Crystal, Case, Theory, Remark, Result
bare Ta(110), "surface Ta atom (bonded to 10 Ta, and to 2 F of the adsorbate; 0.3 Å above the adsorbate-free surface's top heavy atom; one of 2 alike) beside reacted MoF6 (split into F4Mo (on Ta) and 2 × F (on Ta)), coverage 0.81 per nm²", PBEsol ΔSCF on r2SCAN+rVV10 geometries, "its lab check passed, but had no case like this; other products may be lower", BE(Ta 4f7/2) relative to the Fermi edge with single-line experimental calibration 22.71 eV; Ta 4f7/2 binding energy shift relative to the substrate peak 1.15 eV
adsorbate-free cubic-phase TaN(100) with structural distortion, "surface Ta atom (bonded to 5 N, and to Ge of the adsorbate; 0.6 Å below the adsorbate-free surface's top heavy atom) beside reacted GeCl4 (split into Cl2Ge (on Ta) and 2 × Cl (on Ta)), adsorption density 0.65 nm⁻²", PBEsol ΔSCF on r2SCAN+rVV10 geometries, "its lab check passed, but had no case like this; the thin slab distorts; the surface is metastable, as it has a lower form; the slab is probably too thin, so it may be 0.4 eV off; its calibration, in a metal, may not carry over; other products may be lower", BE(Ta 4f7/2) relative to the Fermi edge with single-line experimental calibration 23.30 eV